{"compound": "3C-silicon carbide", "system": "pair made of a C vacancy and a C vacancy, 3C polytype, charge +1, spin 1/2, about Cs symmetry, nucleus: Si with 4 C at 1.88 to 1.89 Å, 3.05 Å from the atom with the most spin, mean of 2 alike", "method": "DD-PBE0 on HSE06 geometries", "remark": "the isotropic part lacks core polarization", "isotropic ²⁹Si hyperfine coupling a [MHz]": -16.7, "axial ²⁹Si hyperfine coupling b (A∥ = a + 2b) [MHz]": -2.37}
{"compound": "diamond cubic Si", "space_group": "Fd-3m", "system": "Cu on Si's site, charge +1, spin 1, about C3v symmetry, nucleus: Si with 4 Si at 2.35 to 2.36 Å, 5.94 Å from the atom with the most spin, mean of 6 alike", "method": "PBEsol on HSE06 geometries", "remark": "the ground state is unsure; the isotropic part lacks core polarization", "isotropic ²⁹Si hyperfine coupling a [MHz]": -5.80, "axial ²⁹Si hyperfine coupling b (A∥ = a + 2b) [MHz]": -1.99}